- LiTlUTe3 (lithium thallium uranium telluride) [Cmcm]: r²SCAN+rVV10 V/N 32.0 Å³/atom
- YRuCuSi2 [I-4m2]: r²SCAN ε2 at 0.5 eV excluding the intraband (Drude) term 83, ε2 at 0.75 eV excluding the intraband (Drude) term 56, ε2 at 1 eV excluding the intraband (Drude) term 44, ε2 at 1.25 eV excluding the intraband (Drude) term 27, ε2 at 1.5 eV excluding the intraband (Drude) term 20, ε2 at 2 eV excluding the intraband (Drude) term 15